gas-phase reaction NbF4I → NbF4 + I; PBE0-D3(BJ); d_reactant(Nb-I), leaving ligand: 2.620 Å; summed Wiberg-Mayer bond order to the departing ligand: 1.16; k_rel (relaxed force constant) of the bond undergoing dissociation: 166 N/m; q_Bader(LG), reactant (LG = leaving group): -0.35 e; unrelaxed electronic dissociation energy: 324 kJ mol⁻¹
H interstitial near where Al2O3 meets the (0001) face of GaN, N-face (000-1) GaN against Al2O3, interface 2, 5.1 Å into the GaN, neighbours 1 N (charge +1) or 3 Ga (charge -1); HSE06 hybrid DFT (remark: one site in one model; a metastable level; this method missed its lab check); 0/-1 CTL relative to the GaN VBM: 1.94 eV; (0/-1) charge transition level below the CBM of GaN: 1.27 eV; thermodynamic charge-state transition energy (0/-1) measured from the valence band top of amorphous Al2O3: 3.43 eV; energy from the 0/-1 transition level up to the amorphous Al2O3 CBM: 2.01 eV
bare a-HfO2 slab, etch step *OH + *OH → *O + H2O(g) (H2O forming from OH and a neighbouring OH; once the site has reacted with 2 HBr), 1.19 nm² slab cell; HSE06-D3(BJ)//r2SCAN+rVV10 (remark: not checked against measurements; one patch of a glass that a learned potential made; the initial surface may have a lower form); energy change of reaction through to fully separated products: 1.70 eV; reaction energy with the products still adsorbed: 0.59 eV
molybdenite (moly disulfide) [P63/mmc], Mo-site Fe, growth conditions chosen to minimise the dopant's formation energy, chemical potentials of -0.44 eV (Fe) and -1.72 eV (Mo) referenced to the elements; r2SCAN+rVV10 with HSE06 band edges (remark: not checked against measurements); charge-state +1 formation energy (EF at the VB maximum): 2.06 eV; charge-state 0 formation energy (EF at the VB maximum): 2.27 eV; charge-state -1 formation energy (EF at the VB maximum): 3.00 eV; charge-state -2 formation energy (EF at the VB maximum): 4.24 eV; defect formation energy at mid-gap: 2.26 eV
interstitial H at the (10 -6 -4 1)/(8 -6 -2 -9) asymmetric grain boundary (70°) of hcp Ru, site no. 1 of 112 in order of increasing energy from a machine-learning potential, 0.99 solutes per nm²; r2SCAN meta-GGA (remark: not checked against measurements); segregation energy E_seg, referenced to the lowest-energy site in bulk Ru (negative means segregation is favorable): -0.42 eV
the gas-phase reaction HN(CH3)2 + Si(OCH3)(OSiH3)3 → CH3OH + Si(OSiH3)3(N(CH3)2), second reactant: a molecular model of a methoxy group; surface modeled: silica; transition-state theory with Eckart tunneling on PW6B95-D3(BJ)//ωB97X-D3(BJ) (remark: not checked against measurements); base-10 logarithm of the limiting high-pressure rate constant k∞ in cm³ molecule⁻¹ s⁻¹ at 100 °C: -30.1; base-10 logarithm of the limiting high-pressure rate constant k∞ in cm³ molecule⁻¹ s⁻¹ at 200 °C: -27.4; base-10 logarithm of the limiting high-pressure rate constant k∞ in cm³ molecule⁻¹ s⁻¹ at 300 °C: -25.5; base-10 logarithm of the limiting high-pressure rate constant k∞ in cm³ molecule⁻¹ s⁻¹ at 400 °C: -24.2
Ta_i in amorphous Ta4N, optimized from starting points in the largest free-volume pockets, avg. over sites; r2SCAN meta-GGA (remark: this method missed its lab check; a learned potential made the glass; other atoms move most in some hops; single hops understate the barrier to diffusion); lowest single-hop migration barrier: 2.39 eV; formation energy of the saddle-point configuration of the lowest-barrier hop, with μ_Ta = E(bulk Ta): 2.58 eV
MgO:Sr (rock salt, 4 Sr_Mg in 16 f.u.), one special quasirandom structure, stress-free, monoclinic Cm; DFT (PBEsol) (remark: not checked against measurements; its symmetry isn't settled); lowest optical phonon frequency ω(Γ) for the 32-atom cell with no LO-TO correction: 20 1/cm; maximum zone-center optical frequency ω_max for the 32-atom cell excluding LO-TO splitting: 646 1/cm